hybrid DFT (HSE06) run on BiBr3 (space group C2/m), +1% biaxial strain in the (001) plane, other dimensions held finished: theoretical VBM–CBM gap = 3.5 eV
HISS run on TiMnCoSn (space group F-43m), -1.5% biaxial strain in the (001) plane finished: theoretical VBM–CBM gap = 1.2 eV